Simulation summary

[rVV10] WMoSTe3 (space group C2/m, no. 12): atomic volume = 24.6 Å^3/atom
[DFT (PBEsol)] cesium rubidium chloride (Cs3RbCl4) (space group Im-3m, no. 229): atomic volume = 32.8 Å^3/atom